Computed values

Calculations on the (113) surface of MnFeGa (Pnma) with r2SCAN yield a workfunction of 4.32 eV.
Calculations on a film of pentatungsten trisilicide (101) [I4/mcm] on aluminum(111) [Fm-3m], coincidence cell 3 with r2SCAN+rVV10 yield a work per unit area to separate the interface into two free surfaces of 3.13 J m-2, a minimum interfacial distance of 2.59 angstrom and a ΔΦ (film relative to the substrate) of 0.513 eV.
With r2SCAN+rVV10, we obtain for a film of gadolinium aluminate (110) [Pnma] on potassium selenide (111) [Fm-3m] a work per unit area to separate the interface into two free surfaces of 0.898 J m-2, a minimum interfacial distance of 2.67 angstrom and an interfacial dipole energy of 0.870 eV.
Calculations on CuGa3P2Se2 (P-4m2) with r2SCAN yield a r2SCAN high-frequency relative permittivity of 9.43.
With r2SCAN+rVV10 with HSE06 band edges, we obtain for a vertical lanthanum oxychloride/titanium nitride bromide heterostructure of monolayers (remark: this method failed a lab check: barrier for holes) a VBO (bottom layer relative to the top layer) of 1.10 eV.
Calculations on a film of niobium nitride (100) [Fm-3m] on Gd<sub>2</sub>BiO<sub>2</sub>(001) [I4/mmm] with r2SCAN+rVV10 yield a work per unit area to separate the interface into two free surfaces of 1.75 J m-2, a minimum interfacial distance of 2.50 angstrom and a ΔΦ (film relative to the substrate) of -0.760 eV.
With HSE06 + SOC, we obtain for the Al<sub>x</sub>Ga<sub>1−x</sub>P (x = 0.75)/In<sub>x</sub>Ga<sub>1−x</sub>As (x = 0.0625) interface on a (001) GaAs substrate a CBO (second layer relative to the first layer) of 0.110 eV, a VBO (first layer relative to the second layer) of -0.767 eV, a calculated E<sub>g</sub>(first layer) of 1.85 eV and a calculated E<sub>g</sub>(second layer) of 1.19 eV.
With r2SCAN, we obtain for scandium on top of boron phosphide (110) an interfacial energy per unit area (γ<sub>int</sub>) of -2.26 J m-2.